We ran r²SCAN on the (11-20) surface plane of Ga4 N1 P2 Sb1 in P3m1, trigonal (9.5 Å film) and found that its mean NN distance is 2.207 Å, its film thickness t from the outermost nuclear positions is 9.271 Å and its shortest interatomic distance is 1.837 Å.

When substitutional Ge on the As site (Ge_As) in Al6 As1 N5 in R3, rhombohedral (1 in 4) is calculated with r²SCAN, the length of lattice vector a is 5.653 Å, the lattice parameter c is 15.62 Å, the average distance from the dopant site to its 4 nearest neighbors is 2.306 Å and the relative change in volume per atom is 0.115 %.

When the (100) surface plane of Ca2 O3 Zn1 in Immm, orthorhombic (9.7 Å film) is calculated with PBEsol, the electron affinity is 2.33 eV.

We ran PBE0 on cubic antiperovskite Ca3SnO and found that its calculated band gap Eg is 0.98 eV.

When Cu1 Sr2 in C2/m, monoclinic is calculated with HSE06, the DOS near EF (about ±0.2 eV) is 0.647 states/eV per atom.

We ran LDA on Mo1 Rh2 Zn1 in P4/mmm, tetragonal and found that its min. optical phonon freq. at Γ (imag. as negative) is 142.8 cm^-1.

We ran r²SCAN on Al1 Cu1 Sc2 in P4/mmm, tetragonal and found that its formation energy is -0.40 eV atom⁻¹.

We ran LDA on the (11-20) surface plane of ordered Cs0.5Rb0.5ZnP in P-3m1, trigonal (8.1 Å film) and found that its electron affinity is 2.29 eV.

When a neutral Ag antisite on the As site (Ag_As) in Ag2 As1 S4 Zn1 in I-4, tetragonal (32-atom cell) is calculated with PBEsol, the DOS near EF (about ±0.4 eV) is 0.304 states/eV per atom.

We ran PBEsol on a neutral Ir vacancy (V_Ir) (site 1 of 4) in Ir9 Sc2 Zr1 in P4/mmm, tetragonal (24-atom cell) and found that its DOS near EF (about ±0.4 eV) is 0.902 states/eV per atom.

We ran r²SCAN on the (110) surface of PdTl2F6 in Fm-3m (6.0 Å film) and found that its surface energy γ is 0.14 J/m2.

We ran LDA on a neutral Se antisite on the Te site (Se_Te) (next to 1 Hf and 2 Zr) in ordered Hf0.5Zr0.5Se1.5Te0.5 in Pm, monoclinic (24-atom cell, from the pure elements) (remark: doubtful: it includes the strain energy of another functional's geometry) and found that its formation enthalpy is -0.60 eV.

When substitutional As on the S site (As_S) (site 1 of 4) in Bi5 S4 Sb1 Te5 in P3m1, trigonal (1 in 12) is calculated with rVV10, the substitution energy E_sub is 1.17 eV.

We ran r2SCAN+SOC on a neutral Pd vacancy (V_Pd) (site 2 of 5) in In1 Pd14 Zr1 in P4/mmm, tetragonal (32-atom cell) and found that its DOS near EF (about ±0.4 eV) is 0.958 states/eV per atom.

We ran PBEsol on hafnium germanate (HfGeO4) in Cmmm, orthorhombic and found that its formation energy is -2.65 eV atom⁻¹.

When a sheet of ordered Sb2S0.5Te2.5 in Cm, monoclinic (3 layers) is calculated with LDA (remark: doubtful), the electron affinity is 4.43 eV.